Simulation summary

crystal, space group, functional, remark, highest zone-center phonon frequency [cm⁻¹]
Ti₄VIr₃, I4/mmm, PET-OMat-S (machine-learned potential), without LO-TO splitting, 331
W₃Ag, Immm, DFT-PBEsol, without LO-TO splitting, 220
inverse Heusler Fe₂CoAl, -, PET-OMat-S (machine-learned potential), without LO-TO splitting, 356
Ba₄CuZn, P4/mmm, PET-OMat-S (machine-learned potential), without LO-TO splitting, 98